{"compound": "tetragonal CaPt2AlSi", "space_group": "P4/nmm, #129", "system": "neutral vacancy on the platinum sublattice (4-fold site), 30-atom cell, μi = μi(pure element)", "method": "PET-OMat-S (machine-learned potential)", "ΔEf [eV]": 1.97}